Calculated properties

## PH₄Cl in #129
r2SCAN+D4 results
density: 1.70 g/cm3
E_hull (compound itself excluded from the hull): -86 meV atom⁻¹

## half-Heusler TiRhSb
r2SCAN+rVV10 results
V/N: 18.8 Å3/atom